{"compound": "(100) Si2BSb surface", "space_group": "I-42d", "method": "DFT-r2SCAN", "ionization potential (IP) [eV]": 4.7}
{"compound": "V2Li6O7", "space_group": "P-1", "method": "r2SCAN+rVV10", "magnetization M [μB per atom]": 0.0}